{"compound": "chlorine-modified monoclinic HfO2(-111) (formerly bare, O substituted by 2 Cl, 5.3 per nm²)", "system": "recoil ejection of HfCl3 from the surface, HfCl3 with 3 Hf-Cl bonds to the surface given 1.694 eV of translational energy straight out along the normal, its Hf starting 1.59 Å under the highest atom, single run in a 1.31 nm² cell at 0 K", "method": "r2SCAN molecular dynamics", "remark": "may be off, as the trajectory didn't conserve energy well", "HfCl4 exit angle relative to the normal as it clears the surface [°]": 21, "lateral center-of-mass kinetic energy of HfCl4 upon detachment from the surface [eV]": 0.02, "internal (rotational + vibrational) kinetic energy of the ejected HfCl4 as it comes clear [eV]": 0.11, "kinetic energy of the substrate when the HfCl4 group clears the surface [eV]": 0.25, "largest slab-atom displacement at the moment the ejected HfCl4 comes clear [Å]": 0.55}
{"compound": "clean Si(111) 2×2, adatom/rest-atom reconstructed", "system": "surface Si atom (bonded to 3 Si, and to Cl of the adsorbate; 0.3 Å above the adsorbate-free surface's top heavy atom) beside reacted BCl3 (split into BCl2 (on Si) and Cl (on Si)), adsorbate coverage of 0.65 per nm²", "method": "r2SCAN on r2SCAN+rVV10 geometries", "remark": "the real surface's full reconstruction is left out; other products may be lower", "atoms-in-molecules (AIM) charge on Si in the ground state [e]": 0.78, "atoms-in-molecules (AIM) charge on Si with the core vacancy present and its charge counted [e]": -0.02}
{"compound": "one additional O atom incorporated in an amorphous Ru72B28 matrix", "system": "single-cell value, site of lowest energy, neighbors Ru (2.02 Å), Ru (2.06 Å), Ru (2.08 Å), Ru (2.24 Å)", "method": "r²SCAN", "remark": "a most stable site has a host atom moved to another place, and a lower one may have been missed; a learned potential made the glass", "oxygen vibrational wavenumber in the fixed host (lowest of three modes) [cm⁻¹]": 338, "ν2 of O (fixed host, ν1 ≤ ν2 ≤ ν3) [cm⁻¹]": 440, "O vibrational frequency (frozen host, highest of three modes) [cm⁻¹]": 501}
{"compound": "interstitial F in non-crystalline In-Zn oxide of metal ratio In:Zn = 2:1", "system": "mean over 4 sites with 2 In around the defect's anion", "method": "HSE06", "remark": "a learned potential made the glass; not checked against measurements; a lower hop is often missed; one hop doesn't show how mobile it is", "lowest energy barrier for one F jump between sites at charge state -1 [eV]": 0.94}